[r²SCAN+rVV10 on r²SCAN geometries] clean amorphous HfO₂ after addition of HCl at 0.8 nm⁻², recoil ejection of Cl from the surface, outermost Cl atom with 1 Cl-Hf bond to the surface, recoil along the outward surface normal, 1.19 nm² cell, 0 K (remark: not checked against measurements; a learned potential made the glass): energy required to fully detach neutral Cl without re-optimisation of any atomic positions = 5.59 eV
[RPBE on r²SCAN geometries] amorphous SiO2 with 2.1 OSiMe3 and 2.1 OH per nm², recoil ejection of Si(CH3)3 from the surface, kick along the outward normal to the group Si(CH3)3 as a whole, which has 1 Si-O bond to the surface and whose Si lies 2.09 Å below the highest atom, 1.45 nm² cell at 0 K (remark: not checked against measurements; a learned potential made the glass): unrelaxed removal energy of neutral Si(CH₃)₃ (all atoms fixed) = 5.29 eV